Hf2ZrC2N (P2/m) by PBE (remark: doubtful: it includes the strain energy of another functional's geometry) => formation energy -1.28 eV per atom
YTaSe2S4 (Pm) by r2SCAN+D3(BJ) => formation energy -1.15 eV per atom
In$_{6}$Ga$_{6}$As$_{2}$PSb$_{9}$ (P1) by PET-MAD-S 1.6+D3(BJ) (machine-learned potential) => formation energy -0.24 eV per atom
ordered Cd$_{0.5}$Zn$_{0.5}$Te (P3m1) by r²SCAN => formation energy -0.54 eV per atom
ordered Sn$_{0.5}$Si$_{0.5}$O$_{2}$ (Pc) by MACE-MPA-0+D3(BJ) (machine-learned potential) => formation energy -2.25 eV per atom
skippenite (Bi2Se2Te) (R-3m) by PBE+D3(BJ) => formation energy -0.31 eV per atom [experimental value: formation enthalpy -0.265 eV/atom]
TiPtSTe$_{3}$ (Pm) by LDA (remark: doubtful: it includes the strain energy of another functional's geometry) => formation energy -0.67 eV per atom
TeO2 (P43212) by r²SCAN (remark: doubtful: it includes the strain energy of another functional's geometry) => formation energy -1.12 eV per atom [experimental value: formation enthalpy -322.6 kJ/mol (298 K)]